{"formula": "low-density amorphous structure of InGaZnO4 at 4.75 grams per cubic centimetre", "case": "O atom (bonded to 2 In and 1 Ga; 2.69 Å from the defect) at an O vacancy holding one H (charge -1; as H on metal; the missing O was bonded to 2 In and 1 Ga; nearest metals Ga at 1.6 Å, In at 2.3 Å, Ga at 3.3 Å, In at 3.6 Å and In at 3.7 Å)", "xc": "r2SCAN", "remark": "not checked against measurements; a learned potential made the glass; metals trap two of the electrons, and in HSE06 such forms are almost never as stable as charge +1; without the cell's charged background, about 0.2 eV higher per unit of positive charge; with the core hole its sign may differ", "initial-state O 1s core-level shift (CLS) from the mean O binding energy in the defect-free film [eV]": -0.18, "initial-state O 1s core-level shift (CLS) from the same atom's binding energy in the pristine structure [eV]": -0.25}
{"formula": "amorphous In-Ga-Zn oxide (In:Ga:Zn = 1:3:2)", "case": "O atom (bonded to 2 Ga and 1 Zn; 2.72 Å from the defect) at interstitial H (charge +1; as a hydroxyl; nearest metals Zn at 2.5 Å, In at 2.7 Å, Zn at 2.8 Å, Ga at 3.0 Å and Zn at 3.0 Å)", "xc": "r2SCAN", "remark": "not checked against measurements; a learned potential made the glass; without the cell's charged background, about 0.2 eV higher per unit of positive charge; with the core hole its sign may differ", "initial-state O 1s core-level shift (CLS) from the mean O binding energy in the defect-free film [eV]": 0.01, "initial-state O 1s core-level shift (CLS) from the same atom's binding energy in the pristine structure [eV]": 0.10}
{"formula": "In-Zn-O in the amorphous phase (In:Zn at. ratio 2:1)", "case": "O atom (bonded to 4 In; 2.44 Å from the defect) at an O vacancy holding two H (charge 0; as two H on metals; the missing O was bonded to 4 In; nearest metals In at 2.1 Å, In at 2.2 Å, In at 2.7 Å, In at 3.0 Å and In at 3.5 Å)", "xc": "r2SCAN", "remark": "not checked against measurements; a learned potential made the glass; the structure isn't a minimum in HSE06; with the core hole its sign may differ", "initial-state O 1s core-level shift (CLS) from the mean O binding energy in the defect-free film [eV]": 0.80, "initial-state O 1s core-level shift (CLS) from the same atom's binding energy in the pristine structure [eV]": 0.56}
{"formula": "amorphous oxide with a metal composition of In:Ga:Zn = 3:1:2", "case": "O atom (bonded to 3 In; to 4 In without the defect; 3.98 Å from the defect) at an O vacancy holding two H (charge 0; as two H on metals; the missing O was bonded to 1 In, 1 Ga and 2 Zn; nearest metals Zn at 1.9 Å, Ga at 1.9 Å, Zn at 2.2 Å, In at 2.8 Å and Ga at 3.4 Å)", "xc": "r2SCAN", "remark": "not checked against measurements; a learned potential made the glass; with the core hole its sign may differ", "initial-state O 1s core-level shift (CLS) from the mean O binding energy in the defect-free film [eV]": -0.23, "initial-state O 1s core-level shift (CLS) from the same atom's binding energy in the pristine structure [eV]": -0.43}